TiCoSi (P31m) was studied in vdW-DF2, where its density of states within about 0.4 eV of the Fermi energy equals 0.823 states/eV per atom.

A neutral vacant Fe site (site 1 of 3) in Fe5Co6Ge (Immm) (24-atom cell) was studied in GGA-PBEsol, where its density of states within about 0.4 eV of the Fermi energy equals 0.676 states/eV per atom, its spin polarization P close to the Fermi level equals -38.51 %, its net μ_spin per cell equals 42.24 μB and its highest spin magnetic moment among all atomic sites equals 2.790 μB.

A Nb-on-Zr substitution in Zr4RhGe (I422) (1 in 16) was studied in r2SCAN+SOC, where its density of states within about 0.4 eV of the Fermi energy equals 0.932 states/eV per atom.

A neutral P antisite on the Pd site (11-fold site) in ScPd7P2 (I4/mmm) (30-atom cell) was studied in r2SCAN+rVV10, where its density of states within about 0.4 eV of the Fermi energy equals 0.400 states/eV per atom.

Within vdW-DF-C09, VIr6Rh (P4/mmm) is found to have a density of states within about 0.4 eV of the Fermi energy of 0.940 states/eV per atom.

Within GGA-PBEsol, the neutral N interstitial in CaPt3B (P-6m2) (30-atom cell) is found to have a density of states within about 0.4 eV of the Fermi energy of 0.304 states/eV per atom.

WV3SeTe7 (Cm) was studied in rVV10 (remark: doubtful: it relaxed to a cell whose proportions differ from the given one's by over 8%), where its density of states within about 0.4 eV of the Fermi energy equals 0.473 states/eV per atom, its spin polarization P close to the Fermi level equals -10.76 % and its highest spin magnetic moment among all atomic sites equals 1.021 μB.

A neutral vacant N site (site 1 of 3) in AlB3N3As (Pm) (32-atom cell) was studied in HSE, where its density of states within about 0.4 eV of the Fermi energy equals 0.098 states/eV per atom.

A B-on-N substitution in Ba3FeN3 (P6_3/m) (1 in 12) was studied in HSE, where its density of states within about 0.4 eV of the Fermi energy equals 0.077 states/eV per atom, its spin polarization P close to the Fermi level equals -15.58 %, its net μ_spin per cell equals 1.999 μB and its highest spin magnetic moment among all atomic sites equals 1.812 μB.

Within GGA-PBEsol, Ta16V2N9 (C2/m) (close pair) is found to have a density of states within about 0.4 eV of the Fermi energy of 0.418 states/eV per atom and an energy change ΔE on forming the pair from isolated defects of -0.009 eV.

Within r²SCAN, a Sn-on-Zn substitution in Mg3PtPd2Zn3 (P-62m) (1 in 9) is found to have a density of states within about 0.4 eV of the Fermi energy of 0.336 states/eV per atom.

A Pt-on-Ni substitution in Zr4NiP (P4/mcc) (25% Pt) was studied in HSEsol, where its density of states within about 0.4 eV of the Fermi energy equals 0.635 states/eV per atom.

Within HSE03, Sc4MoAl3 (I4/mmm) (remark: doubtful: the average over energy may be far from the value at the Fermi level itself, and can even change the other way) is found to have a density of states within about 0.4 eV of the Fermi energy of 0.443 states/eV per atom.

Within rev-vdW-DF2, neutral interstitial In in ZrPdIn2 (P4/mmm) (32-atom cell) is found to have a density of states within about 0.4 eV of the Fermi energy of 0.461 states/eV per atom.

A Nb-on-Ta substitution in LaTa4O12 (Im-3m) (1 in 8) was studied in MS-B86bl, where its density of states within about 0.4 eV of the Fermi energy equals 0.381 states/eV per atom.

An Al-on-Ge substitution in W3MoGe2Si6 (C2/m) (16.7% Al) was studied in HSE, where its density of states within about 0.4 eV of the Fermi energy equals 0.130 states/eV per atom.

An Au-on-vanadium substitution in D022 VAl3 (I4/mmm) (20% Au) was studied in r2SCAN+SOC, where its density of states within about 0.4 eV of the Fermi energy equals 0.348 states/eV per atom.

Within BEEF-vdW, a Ni-on-Ru substitution in RuCo6 (R-3m) (14.3% Ni) is found to have a density of states within about 0.4 eV of the Fermi energy of 1.231 states/eV per atom, a spin polarization P close to the Fermi level of -48.39 %, a net μ_spin per cell of 66.36 μB and a highest spin magnetic moment among all atomic sites of 1.664 μB.

Within HSE, a neutral vacant Ru site in Ru2CoAl3 (P4/mmm) (24-atom cell) is found to have a density of states within about 0.4 eV of the Fermi energy of 0.336 states/eV per atom.

A neutral vacant Zr site in Zr3Ta2Ge3 (P6_3/mcm) (32-atom cell) was studied in GGA-PBEsol, where its density of states within about 0.4 eV of the Fermi energy equals 0.490 states/eV per atom.

Within LDA, Cu6Zn5Ge (P2/m) is found to have a density of states within about 0.4 eV of the Fermi energy of 0.264 states/eV per atom.

Within optB88-vdW, a Li-on-Al substitution in CsCl-type RhAl (1 in 16) is found to have a density of states within about 0.4 eV of the Fermi energy of 0.203 states/eV per atom.

The neutral O interstitial in PtNb2Se6 (C2/m) (27-atom cell) was studied in rMS-RPBEl, where its density of states within about 0.4 eV of the Fermi energy equals 0.217 states/eV per atom.

Within r²SCAN, a neutral In interstitial in Ni3In7 (Im-3m) (40-atom cell) is found to have a density of states within about 0.4 eV of the Fermi energy of 0.253 states/eV per atom.